Relaxed structures from a DFT study of interstitial H in amorphous In-Sn-Zn oxide (In:Sn:Zn = 3:1:2)

They can include metastable forms and reference structures, such as a clean host or a free molecule. Learned potentials proposed many of the starting structures, and made any amorphous part.

A periodic cell (HIn30O85Sn10Zn20, charge -1), relaxed in r2SCAN:
146
Lattice="12.3148 0 0 0 12.3148 0 0 0 12.3148" pbc="T T T"
O 11.08 11.539 0.1
In 3.444 3.828 0.173
In 2.995 10.271 0.199
O 3.537 8.16 0.308
In 7.794 2.521 0.397
Zn 11.467 2.683 0.518
Zn 1.879 1.405 0.603
O 2.014 5.257 0.562
O 1.531 11.754 0.56
O 10.092 8.466 0.749
In 9.788 5.339 0.943
Zn 6.664 11.046 0.89
O 6.308 1.174 1.001
O 11.815 4.582 0.99
O 8.128 6.636 0.956
Sn 6.569 5.341 1.121
Zn 2.147 7.101 1.094
O 6.636 9.068 1.1
O 9.069 0.952 1.267
O 4.958 4.159 1.477
Sn 11.741 8.017 1.645
Zn 8.461 8.354 1.821
In 4.984 8.097 1.922
O 11.739 1.476 2.017
O 8.057 4.148 1.998
In 12.244 11.768 2.02
O 2.055 2.766 2.059
O 3.011 9.794 2.276
In 1.02 4.6 2.437
O 10.651 6.573 2.568
O 11.902 9.798 2.626
O 1.084 7.615 2.704
O 5.768 6.346 2.868
O 6.296 11.383 2.901
Sn 9.982 1.349 3.032
O 8.741 9.732 3.044
O 4.069 0.737 3.13
In 6.135 1.235 3.152
In 4.266 11.012 3.332
O 2.663 5.613 3.416
In 4.439 4.642 3.455
O 1.332 11.929 3.624
In 2.301 1.573 3.77
O 10.292 3.167 3.762
O 6.028 3.284 3.817
O 8.164 1.484 3.933
In 1.542 9.494 3.87
O 5.11 8.943 3.953
O 10.831 12.118 3.997
In 8.227 3.806 4.083
In 7.097 9.933 4.326
In 10.351 10.05 4.292
O 0.22 4.834 4.395
In 10.9 6.19 4.612
O 3.419 3.127 4.94
Zn 6.029 6.854 4.947
O 9.171 5.304 5.245
O 7.478 8.002 5.212
O 3.24 10.817 5.157
O 0.802 1.823 5.304
In 1.855 6.159 5.272
O 10.394 8.12 5.299
O 2.489 8.184 5.336
O 0.032 9.979 5.325
Zn 11.46 3.113 5.436
O 5.902 1.183 5.505
O 5.084 5.226 5.499
In 0.214 12.092 5.524
O 8.723 10.42 5.747
Zn 7.967 1.555 5.933
Sn 5.361 3.121 5.854
O 5.757 10.662 6
O 7.35 3.487 6.08
Sn 4.142 9.23 6.054
Zn 4.489 12.247 6.057
O 0.04 6.619 6.391
O 9.831 2.53 6.51
Sn 8.849 8.515 6.596
In 2.125 2.979 6.684
Zn 12.089 8.55 6.716
O 5.063 7.609 6.767
O 3.436 1.239 6.951
H 1.642 11.863 7.003
O 2.43 5.208 7.144
O 0.144 3.614 7.181
In 8.77 4.572 7.188
O 11.175 11.921 7.195
Zn 4.38 5.658 7.348
Zn 7.193 11.174 7.25
O 7.964 0.634 7.641
O 4.913 3.508 7.806
O 8.399 6.841 7.818
O 10.396 8.955 7.928
O 3.74 9.973 7.935
In 9.981 1.102 8.027
O 7.604 9.396 7.988
Sn 0.022 5.396 8.079
O 0.743 9.594 8.216
O 10.366 5.122 8.445
In 6.462 7.724 8.4
Sn 2.124 11.078 8.55
Sn 11.312 10.619 8.774
In 4.027 1.745 8.896
O 2.28 2.862 8.871
O 7.967 3.876 9.025
O 5.48 6.019 9
O 12.037 7.068 9.14
O 6.528 11.413 9.311
Zn 7.138 0.946 9.436
O 0.487 12.112 9.437
Zn 2.509 4.857 9.535
In 9.936 7.147 9.456
O 10.754 2.241 9.554
O 3.491 12.168 9.553
In 0.471 2.363 9.695
O 9.73 11.609 9.668
In 6.031 4.1 9.821
Zn 8.032 10.258 9.829
O 2.484 6.84 9.852
In 4.776 10.499 9.914
O 0.555 4.556 9.968
O 5.647 1.957 10.165
In 9.652 3.924 10.236
In 1.019 8.329 10.184
O 5.609 8.578 10.196
O 8.6 8.435 10.518
O 11.603 9.608 10.496
O 2.44 9.917 10.481
O 4.075 4.651 10.678
In 4.295 6.936 10.784
O 8.334 1.455 10.885
O 10.287 5.796 11.145
Zn 0.332 11.958 11.321
Zn 0.101 5.576 11.626
Zn 10.025 9.555 11.59
Sn 9.431 0.07 11.734
O 0.383 1.746 11.661
Zn 7.103 8.043 11.748
O 3.353 1.903 11.824
O 6.985 4.22 11.755
Zn 4.979 0.928 11.923
O 8.215 10.832 11.895
O 4.853 11.214 12.049
O 0.473 7.508 12.247
O 9.733 3.363 12.258
O 5.68 6.731 12.303

A periodic cell (HIn30O85Sn10Zn20, charge -1), relaxed in HSE06:
146
Lattice="12.3148 0 0 0 12.3148 0 0 0 12.3148" pbc="T T T"
In 3.485 3.866 0.136
O 11.069 11.549 0.084
In 2.976 10.282 0.214
In 7.788 2.513 0.402
O 3.568 8.172 0.372
Zn 11.443 2.682 0.523
Zn 1.857 1.45 0.617
O 2.032 5.237 0.593
O 1.524 11.793 0.553
O 10.124 8.452 0.731
In 9.811 5.339 0.926
O 8.141 6.597 0.923
Zn 6.66 10.988 0.87
O 6.248 1.259 1.046
O 11.825 4.576 0.998
Sn 6.587 5.308 1.113
Zn 2.16 7.097 1.119
O 6.698 9.025 1.05
O 9.036 0.939 1.266
O 4.945 4.192 1.482
Sn 11.76 8.025 1.649
Zn 8.501 8.327 1.798
In 5.079 8.031 1.86
O 11.684 1.436 1.987
O 8.062 4.135 2.003
In 12.269 11.762 2.022
O 2.037 2.721 2.137
O 2.887 9.911 2.273
In 1.037 4.574 2.446
O 10.658 6.588 2.553
O 11.89 9.806 2.619
O 1.085 7.634 2.72
O 5.816 6.31 2.855
O 6.289 11.372 2.856
Sn 9.957 1.316 3.028
O 8.737 9.697 3.044
In 6.148 1.214 3.18
In 4.291 10.909 3.329
O 2.666 5.591 3.434
In 4.446 4.643 3.46
O 4.134 0.644 3.584
O 1.291 11.991 3.651
In 2.297 1.567 3.839
O 10.285 3.113 3.773
O 6.01 3.26 3.823
O 5.141 8.916 3.825
O 8.154 1.478 3.941
In 1.548 9.485 3.905
O 10.797 12.107 4.005
In 8.244 3.793 4.079
In 7.095 9.911 4.304
In 10.342 10.042 4.276
O 0.214 4.86 4.376
In 10.908 6.212 4.595
Zn 6.021 6.877 4.917
O 3.422 3.151 4.974
O 3.178 10.711 5.12
O 9.224 5.273 5.235
O 7.474 8.008 5.221
In 1.849 6.141 5.276
O 10.384 8.124 5.295
O 0.021 9.985 5.315
O 0.784 1.823 5.351
O 2.497 8.143 5.357
Zn 11.442 3.102 5.452
O 5.096 5.24 5.486
In 0.172 12.098 5.519
O 5.968 1.231 5.63
O 8.706 10.417 5.717
Zn 4.434 0.019 5.851
Sn 5.379 3.148 5.851
O 5.696 10.666 5.928
Zn 7.978 1.594 5.979
O 7.362 3.548 6.06
Sn 4.093 9.239 6.119
O 0.043 6.624 6.388
O 9.819 2.526 6.547
Sn 8.848 8.541 6.588
In 2.121 2.984 6.698
Zn 12.086 8.561 6.718
O 5.069 7.638 6.755
O 3.388 1.221 6.919
H 1.65 11.839 7.006
O 0.155 3.652 7.179
In 8.779 4.596 7.182
O 2.438 5.221 7.165
Zn 7.121 11.186 7.221
O 11.187 11.925 7.217
Zn 4.395 5.674 7.324
O 7.987 0.609 7.668
O 4.914 3.503 7.792
O 8.413 6.87 7.807
O 10.393 8.98 7.913
In 9.988 1.089 8.046
O 7.584 9.41 7.958
O 3.712 9.948 7.976
Sn 0.01 5.418 8.068
O 0.749 9.596 8.23
O 10.366 5.144 8.439
In 6.472 7.728 8.382
Sn 2.113 11.089 8.553
In 4.031 1.716 8.83
Sn 11.323 10.616 8.787
O 2.285 2.841 8.871
O 7.971 3.924 9.028
O 5.496 6.025 8.979
O 12.045 7.081 9.128
O 6.498 11.392 9.305
Zn 7.128 0.918 9.443
In 9.955 7.159 9.443
O 0.482 12.083 9.445
O 10.763 2.271 9.536
Zn 2.529 4.884 9.482
O 3.488 12.163 9.542
In 0.47 2.427 9.697
O 9.744 11.599 9.682
In 6.027 4.091 9.798
Zn 8.036 10.261 9.795
O 0.579 4.591 9.943
O 2.497 6.864 9.889
In 4.756 10.489 9.93
O 5.622 1.95 10.125
In 9.652 3.939 10.227
In 1.025 8.338 10.184
O 5.612 8.571 10.178
O 8.618 8.432 10.485
O 11.597 9.575 10.481
O 2.45 9.912 10.513
O 4.085 4.671 10.646
In 4.317 6.945 10.771
O 8.319 1.431 10.903
O 10.305 5.791 11.13
Zn 0.321 12.018 11.328
O 0.383 1.79 11.646
Zn 0.12 5.582 11.634
Zn 10.028 9.558 11.586
Sn 9.414 0.056 11.744
Zn 7.142 7.997 11.714
O 6.949 4.183 11.754
Zn 4.98 0.937 11.914
O 3.363 1.933 11.89
O 8.212 10.823 11.878
O 4.844 11.213 12.059
O 9.715 3.374 12.244
O 5.693 6.703 12.292
O 0.496 7.509 12.266

A periodic cell (In30O85Sn10Zn20), relaxed in r2SCAN:
145
Lattice="12.3148 0 0 0 12.3148 0 0 0 12.3148" pbc="T T T"
O 11.083 11.552 0.056
In 3.483 3.852 0.152
In 3.038 10.306 0.205
In 7.786 2.548 0.342
O 3.598 8.191 0.299
Zn 11.479 2.703 0.499
O 1.546 11.771 0.512
Zn 1.889 1.425 0.563
O 2.066 5.283 0.576
O 10.186 8.529 0.685
In 9.839 5.347 0.928
O 8.2 6.653 0.885
Zn 6.736 11.049 0.872
O 6.276 1.257 0.964
O 11.858 4.6 0.967
O 6.735 9.077 1.048
Sn 6.632 5.37 1.065
Zn 2.203 7.135 1.073
O 9.026 0.959 1.23
O 5.01 4.209 1.435
Sn 11.804 8.032 1.619
Zn 8.552 8.371 1.75
In 5.082 8.122 1.864
O 11.702 1.489 1.992
O 2.078 2.765 2.049
O 8.054 4.163 1.988
In 12.246 11.794 1.952
O 3.005 9.85 2.27
In 1.045 4.601 2.424
O 10.666 6.622 2.533
O 11.955 9.818 2.597
O 1.134 7.606 2.697
O 5.845 6.372 2.854
O 6.338 11.405 2.873
Sn 9.93 1.373 2.982
O 8.754 9.723 3.008
O 4.084 0.727 3.149
In 6.122 1.249 3.087
In 4.319 11.002 3.333
In 4.52 4.72 3.401
O 2.683 5.516 3.476
O 1.306 11.991 3.58
O 10.262 3.181 3.719
In 2.312 1.581 3.76
O 5.964 3.262 3.828
O 8.112 1.513 3.935
O 5.149 8.948 3.896
In 1.57 9.542 3.858
O 10.765 12.129 3.925
In 8.22 3.833 4.07
In 10.365 10.047 4.228
In 7.13 9.942 4.309
O 0.201 4.866 4.37
In 10.901 6.237 4.582
Zn 6.043 6.905 4.926
O 3.211 10.814 5.131
O 3.391 2.93 5.153
O 9.181 5.333 5.216
O 0.766 1.866 5.28
In 1.838 6.195 5.252
O 7.497 8.036 5.256
O 2.497 8.208 5.337
O 10.426 8.159 5.269
O 0.041 10.066 5.285
Zn 11.434 3.181 5.387
In 0.092 12.187 5.368
O 5.051 5.245 5.492
O 5.785 1.19 5.668
O 8.763 10.461 5.71
Zn 7.92 1.576 5.931
Sn 5.362 3.166 5.856
O 5.758 10.67 5.952
O 7.344 3.529 6.058
Sn 4.14 9.268 6.066
Zn 4.405 12.239 6.122
O 0.059 6.691 6.374
O 9.818 2.599 6.481
Sn 8.917 8.584 6.592
In 2.019 3.013 6.709
O 5.067 7.641 6.742
Zn 12.165 8.636 6.673
O 0.096 3.699 7.144
In 8.831 4.592 7.16
O 2.402 5.262 7.164
Zn 7.171 11.193 7.232
O 11.299 12.097 7.162
O 2.945 0.529 7.292
Zn 4.318 5.787 7.307
O 7.995 0.648 7.616
O 4.839 3.331 7.797
O 8.482 6.898 7.805
O 10.514 9.079 7.879
In 9.988 1.183 8.007
O 7.652 9.426 7.974
O 0.909 9.883 8.045
O 3.847 10.055 7.954
Sn 0.07 5.474 8.068
In 6.524 7.715 8.333
O 10.413 5.192 8.443
Sn 2.33 11.26 8.601
Sn 11.45 10.742 8.682
O 2.286 2.857 8.815
In 4.001 1.7 8.94
O 5.508 5.994 8.894
O 7.998 3.916 8.981
O 12.11 7.184 9.108
O 6.593 11.426 9.285
Zn 7.148 0.97 9.406
In 10 7.165 9.444
O 0.658 12.278 9.376
O 10.781 2.311 9.526
Zn 2.558 4.889 9.503
O 9.844 11.669 9.616
In 0.495 2.368 9.703
In 6.049 4.093 9.767
O 2.571 6.888 9.798
Zn 8.141 10.3 9.782
O 3.658 12.185 9.817
O 0.622 4.604 9.934
In 4.905 10.466 9.981
O 5.675 1.981 10.156
In 9.663 3.963 10.227
In 1.134 8.382 10.173
O 5.727 8.538 10.164
O 8.758 8.512 10.502
O 11.84 9.812 10.451
O 2.546 9.939 10.473
O 4.114 4.683 10.653
O 8.375 1.509 10.827
In 4.365 6.944 10.762
O 10.361 5.815 11.13
Zn 0.364 11.89 11.253
Zn 10.219 9.627 11.525
Zn 0.15 5.602 11.609
Sn 9.452 0.117 11.687
O 0.375 1.745 11.654
O 7.033 4.264 11.692
Zn 7.218 8.071 11.698
O 3.357 1.944 11.778
O 8.232 10.89 11.825
Zn 4.966 0.909 11.879
O 4.934 11.194 12.105
O 0.542 7.545 12.211
O 9.742 3.39 12.253
O 5.742 6.775 12.285

A periodic cell (HIn30O85Sn10Zn20, charge +1), relaxed in r2SCAN:
146
Lattice="12.3148 0 0 0 12.3148 0 0 0 12.3148" pbc="T T T"
O 5.762 6.773 0.007
In 3.519 3.873 0.148
O 11.071 11.548 0.098
In 3.069 10.301 0.181
In 7.762 2.554 0.329
O 3.625 8.206 0.322
Zn 1.899 1.438 0.529
O 1.58 11.779 0.47
Zn 11.457 2.651 0.558
O 2.068 5.265 0.601
O 10.193 8.46 0.668
Zn 6.704 11.011 0.778
O 6.16 1.349 0.914
In 9.882 5.353 0.928
O 11.876 4.538 0.987
O 8.22 6.598 0.997
O 6.77 9.065 1.043
Sn 6.63 5.347 1.116
Zn 2.227 7.125 1.057
O 8.912 0.914 1.27
O 4.998 4.183 1.506
Sn 11.829 8.025 1.602
Zn 8.571 8.363 1.76
In 5.139 8.062 1.852
In 0.047 11.778 1.92
O 7.955 4.056 2.042
O 11.589 1.379 2.074
O 2.091 2.705 2.071
O 2.96 9.948 2.242
In 1.062 4.579 2.442
O 10.729 6.606 2.552
O 11.959 9.839 2.583
O 1.167 7.633 2.681
O 6.331 11.421 2.751
O 5.863 6.322 2.896
In 6.106 1.237 2.975
Sn 9.82 1.349 3.006
O 8.832 9.772 2.965
In 4.374 10.919 3.333
In 4.514 4.681 3.475
O 2.671 5.491 3.502
O 1.271 12.036 3.624
O 4.203 0.649 3.825
In 2.298 1.601 3.807
O 10.139 3.141 3.761
O 5.21 8.937 3.823
In 1.617 9.46 3.874
O 8.017 1.4 4.028
O 5.874 3.1 3.977
In 8.121 3.838 4.11
In 10.472 9.939 4.204
In 7.194 9.989 4.264
O 10.553 12.236 4.326
O 0.177 4.822 4.375
In 10.88 6.187 4.609
Zn 6.104 6.905 4.941
O 3.158 10.629 5.043
H 9.891 12.074 5.037
O 0.715 1.91 5.248
O 3.352 3.034 5.192
O 9.117 5.319 5.239
O 7.529 8.091 5.208
In 1.834 6.15 5.293
O 10.43 8.113 5.294
O 0.082 10.02 5.286
Zn 11.401 3.136 5.368
O 2.552 8.11 5.351
O 5.101 5.257 5.499
O 8.868 10.488 5.631
In 0.463 12.111 5.659
O 5.72 10.751 5.818
Zn 4.042 12.262 5.92
Zn 8.155 1.66 5.987
Sn 5.297 3.195 6.005
O 7.308 3.453 6.122
Sn 4.166 9.221 6.071
O 0.043 6.657 6.382
O 9.838 2.591 6.553
Sn 8.909 8.632 6.584
In 1.897 3.082 6.667
Zn 12.155 8.59 6.693
O 5.101 1.301 6.783
O 5.142 7.634 6.754
O 2.214 0.099 6.89
O 0.008 3.725 7.142
In 8.805 4.626 7.204
O 11.265 12.014 7.173
O 2.366 5.282 7.251
Zn 6.945 11.289 7.253
Zn 4.377 5.779 7.377
O 8.022 0.637 7.587
O 8.467 6.939 7.797
O 4.834 3.759 7.907
O 10.479 9.041 7.907
O 7.617 9.522 7.911
O 3.829 10.028 7.915
In 10.041 1.141 8.079
Sn 0.066 5.465 8.097
O 0.85 9.757 8.111
In 6.556 7.796 8.388
O 10.397 5.202 8.476
Sn 2.24 11.206 8.536
In 4.201 1.773 8.695
O 2.32 2.672 8.676
Sn 11.405 10.692 8.716
O 8.015 3.919 9.023
O 5.552 6.13 9.028
O 12.105 7.152 9.149
O 6.574 11.489 9.279
Zn 7.189 1.03 9.371
O 0.599 12.215 9.401
Zn 2.611 4.931 9.46
In 9.997 7.158 9.455
O 3.651 12.271 9.495
O 10.851 2.303 9.557
O 9.824 11.671 9.638
In 0.589 2.298 9.734
Zn 8.117 10.335 9.745
In 6.064 4.186 9.807
O 2.582 6.932 9.828
O 0.709 4.548 9.923
In 4.849 10.534 9.899
O 5.704 2.035 10.112
In 9.712 3.938 10.247
In 1.128 8.397 10.159
O 5.725 8.642 10.207
O 2.553 9.999 10.447
O 8.714 8.502 10.47
O 11.797 9.786 10.498
O 4.112 4.731 10.67
O 8.391 1.506 10.841
In 4.384 7 10.776
O 10.405 5.788 11.152
Zn 0.333 11.822 11.257
Zn 10.15 9.607 11.543
Zn 0.206 5.556 11.612
Sn 9.448 0.108 11.716
Zn 4.954 0.958 11.735
O 0.347 1.721 11.697
O 7.019 4.284 11.726
Zn 7.193 8.1 11.679
O 3.34 1.979 11.755
O 8.239 10.868 11.801
O 4.916 11.26 12.013
O 0.569 7.526 12.212
O 9.729 3.375 12.302

A periodic cell (HIn30O85Sn10Zn20, charge +1), relaxed in HSE06:
146
Lattice="12.3148 0 0 0 12.3148 0 0 0 12.3148" pbc="T T T"
In 3.534 3.91 0.118
O 11.064 11.556 0.089
In 3.067 10.318 0.197
In 7.767 2.55 0.337
O 3.663 8.223 0.355
Zn 1.889 1.47 0.547
O 1.575 11.803 0.482
Zn 11.444 2.654 0.575
O 2.081 5.267 0.621
O 10.216 8.431 0.66
Zn 6.703 11.011 0.786
O 6.166 1.348 0.926
In 9.93 5.385 0.891
O 11.893 4.542 0.982
Zn 2.241 7.139 1.048
O 6.809 9.06 1.01
Sn 6.64 5.326 1.11
O 8.242 6.539 1.056
O 8.912 0.914 1.261
O 4.973 4.226 1.496
Sn 11.85 8.035 1.607
Zn 8.59 8.343 1.744
In 5.201 8.05 1.819
In 0.059 11.778 1.935
O 11.553 1.348 2.063
O 2.042 2.689 2.122
O 7.881 3.991 2.061
O 2.925 10.015 2.248
In 1.069 4.577 2.45
O 10.77 6.612 2.546
O 11.942 9.846 2.575
O 1.19 7.669 2.673
O 6.328 11.42 2.764
O 5.871 6.317 2.88
In 6.087 1.234 2.98
Sn 9.797 1.325 3.005
O 8.827 9.727 2.985
In 4.386 10.894 3.341
In 4.522 4.696 3.467
O 2.667 5.459 3.542
O 1.245 12.053 3.651
O 4.191 0.624 3.832
In 2.291 1.593 3.84
O 10.126 3.101 3.763
O 5.246 8.931 3.756
In 1.627 9.457 3.88
O 7.997 1.401 4.023
O 5.824 3.083 3.98
In 8.126 3.817 4.105
In 10.469 9.921 4.198
In 7.192 9.965 4.266
O 10.501 12.207 4.303
O 0.165 4.848 4.362
In 10.873 6.192 4.6
Zn 6.082 6.932 4.913
O 3.168 10.595 5.034
H 9.834 12.022 5
O 3.336 3.008 5.229
O 9.14 5.283 5.236
O 7.523 8.092 5.236
O 0.713 1.895 5.286
In 1.827 6.151 5.305
O 10.421 8.106 5.294
O 0.083 10.012 5.271
Zn 11.395 3.123 5.364
O 2.558 8.102 5.361
O 5.104 5.252 5.486
O 8.863 10.478 5.62
In 0.467 12.096 5.677
O 5.699 10.719 5.831
Zn 4.045 12.259 5.912
Zn 8.143 1.66 5.996
Sn 5.285 3.192 5.995
O 7.298 3.455 6.099
Sn 4.133 9.227 6.122
O 0.052 6.666 6.387
O 9.828 2.587 6.57
Sn 8.915 8.64 6.585
In 1.883 3.099 6.676
O 5.136 7.646 6.746
Zn 12.153 8.601 6.695
O 5.1 1.307 6.782
O 2.219 0.035 6.885
O 0.009 3.767 7.117
In 8.82 4.595 7.194
O 11.278 12.012 7.188
O 2.372 5.295 7.266
Zn 6.939 11.279 7.258
Zn 4.402 5.771 7.355
O 8.031 0.63 7.595
O 8.479 6.961 7.797
O 4.839 3.756 7.895
O 10.486 9.062 7.894
O 7.625 9.518 7.908
O 3.807 10.009 7.952
In 10.046 1.13 8.077
Sn 0.048 5.479 8.09
O 0.853 9.764 8.129
In 6.562 7.794 8.361
O 10.391 5.213 8.464
O 2.296 2.606 8.648
Sn 2.235 11.209 8.558
In 4.198 1.773 8.678
Sn 11.414 10.694 8.728
O 8.02 3.949 9.025
O 5.565 6.138 9.019
O 12.107 7.154 9.153
O 6.569 11.477 9.283
Zn 7.187 1.014 9.386
Zn 2.61 5.014 9.44
In 10 7.16 9.44
O 0.598 12.206 9.408
O 10.858 2.328 9.523
O 3.659 12.269 9.48
O 9.837 11.673 9.641
In 0.586 2.323 9.738
Zn 8.135 10.339 9.73
In 6.065 4.188 9.795
O 0.726 4.565 9.896
O 2.595 6.98 9.876
In 4.845 10.542 9.911
O 5.693 2.04 10.09
In 9.713 3.939 10.241
In 1.122 8.417 10.163
O 5.728 8.648 10.18
O 8.74 8.503 10.461
O 11.793 9.777 10.492
O 2.545 10.013 10.476
O 4.111 4.754 10.644
In 4.414 7.014 10.771
O 8.403 1.499 10.853
O 10.415 5.784 11.126
Zn 0.33 11.864 11.271
Zn 0.231 5.563 11.609
Zn 7.189 8.132 11.632
Zn 10.16 9.607 11.556
Sn 9.441 0.098 11.722
Zn 4.951 0.977 11.747
O 0.346 1.75 11.69
O 6.988 4.255 11.728
O 3.345 2.008 11.796
O 8.243 10.868 11.796
O 4.907 11.262 12.012
O 0.578 7.534 12.221
O 9.719 3.404 12.301
O 5.804 6.767 12.299

A periodic cell (HIn30O85Sn10Zn20, charge +1), relaxed in r2SCAN:
146
Lattice="12.3148 0 0 0 12.3148 0 0 0 12.3148" pbc="T T T"
O 9.72 3.358 0.028
O 5.681 6.737 0.003
In 3.509 3.878 0.138
O 11.107 11.604 0.103
In 3.015 10.328 0.181
O 3.57 8.212 0.275
In 7.759 2.541 0.382
Zn 11.481 2.709 0.545
Zn 1.923 1.479 0.641
O 2.057 5.267 0.594
O 1.579 11.835 0.607
O 10.154 8.434 0.677
Zn 6.694 10.984 0.775
O 6.196 1.278 0.925
O 8.167 6.606 0.944
O 11.859 4.595 1.029
In 9.831 5.332 0.986
Zn 2.189 7.138 1.042
Sn 6.589 5.343 1.116
O 6.722 9.04 1.058
O 8.949 0.919 1.288
O 5.007 4.112 1.497
Sn 11.79 8.013 1.624
In 5.054 8.068 1.846
Zn 8.543 8.33 1.793
O 11.682 1.495 2.013
O 2.159 2.771 2.127
O 7.973 4.104 2.055
In 12.298 11.814 2.089
O 2.984 9.857 2.24
In 1.064 4.608 2.466
O 10.644 6.62 2.578
O 11.994 9.79 2.6
O 1.132 7.55 2.684
O 6.301 11.373 2.745
O 5.777 6.304 2.859
In 6.152 1.182 2.993
Sn 9.923 1.289 3.021
O 8.81 9.747 2.98
In 4.33 10.919 3.337
In 4.493 4.597 3.467
O 2.686 5.48 3.527
O 1.406 12.037 3.649
O 4.244 0.639 3.848
In 2.344 1.612 3.831
O 10.161 3.105 3.779
O 5.166 8.909 3.841
In 1.599 9.432 3.868
O 10.865 12.109 3.945
O 8.074 1.353 4.007
O 5.907 3.059 3.968
In 8.153 3.789 4.115
In 7.15 9.953 4.232
In 10.422 10.056 4.244
O 0.171 4.844 4.4
In 10.87 6.204 4.619
Zn 6.016 6.865 4.871
O 7.498 7.98 5.059
O 3.165 10.61 5.067
O 3.382 3.023 5.196
O 0.737 1.94 5.259
O 9.134 5.289 5.27
In 1.833 6.155 5.301
O 10.416 8.127 5.314
O 0.093 10.031 5.294
Zn 11.418 3.146 5.37
O 2.534 8.112 5.366
O 5.123 5.201 5.483
In 0.44 12.133 5.619
O 8.79 10.394 5.68
O 5.742 10.705 5.822
Zn 8.22 1.563 5.941
Zn 4.022 12.234 5.943
Sn 5.332 3.147 6.003
O 7.34 3.37 6.115
Sn 4.183 9.2 6.068
O 0.047 6.693 6.396
Sn 8.787 8.461 6.48
O 9.859 2.582 6.562
In 1.907 3.132 6.659
O 5.162 7.606 6.74
Zn 12.219 8.642 6.691
O 5.09 1.266 6.793
O 2.197 0.069 6.92
H 10.133 10.259 7.036
O 0.013 3.762 7.173
In 8.813 4.532 7.209
O 2.416 5.281 7.224
Zn 7.019 11.229 7.218
O 11.339 12.079 7.239
Zn 4.415 5.743 7.343
O 8.036 0.61 7.582
O 10.424 9.526 7.634
O 8.485 6.904 7.814
O 4.862 3.731 7.899
O 7.62 9.435 7.888
O 3.849 9.994 7.931
In 10.034 1.152 8.089
Sn 12.289 5.515 8.108
O 0.838 9.761 8.172
In 6.528 7.775 8.435
O 10.348 5.133 8.538
Sn 2.275 11.176 8.557
In 4.191 1.762 8.691
O 2.327 2.709 8.673
Sn 11.513 10.839 8.868
O 7.977 3.889 9.031
O 5.525 6.112 9.039
O 11.914 7.278 9.032
O 6.62 11.442 9.273
Zn 7.185 1.001 9.374
Zn 2.593 4.959 9.386
O 0.656 12.223 9.508
O 3.677 12.255 9.504
O 10.848 2.278 9.6
In 9.887 7.023 9.606
In 0.578 2.406 9.706
Zn 8.148 10.304 9.734
O 9.826 11.718 9.667
In 6.031 4.165 9.824
O 2.494 6.947 9.808
O 0.676 4.637 9.906
In 4.875 10.531 9.915
O 5.693 2.007 10.113
In 1.036 8.395 10.172
O 5.679 8.62 10.228
In 9.636 3.857 10.297
O 8.634 8.458 10.464
O 11.646 9.671 10.478
O 2.501 9.996 10.459
O 4.06 4.73 10.643
In 4.305 7.005 10.77
O 8.377 1.519 10.856
O 10.37 5.718 11.203
Zn 0.381 12.1 11.398
Zn 10.078 9.637 11.606
Sn 9.455 0.129 11.738
O 0.444 1.856 11.687
O 7.012 4.258 11.736
Zn 0.218 5.539 11.668
Zn 7.137 8.05 11.713
Zn 4.959 0.949 11.755
O 3.352 1.96 11.808
O 8.281 10.848 11.818
O 4.901 11.243 12.017
O 0.52 7.518 12.211
